In-Sn compound In2Sn17 (P1)
functional: DFT (r2SCAN)
energy above competing phases: 64 meV/atom
cohesive energy: 3.11 eV/atom

lanthanum platinum phosphide LaPtP (P6_3/mmc), wavelength: 633, thickness: 10
functional: r2SCAN, for the best-conducting or the mean polarisation
energy of the lowest plasmon for the best-conducting or the mean polarisation: 14.50 eV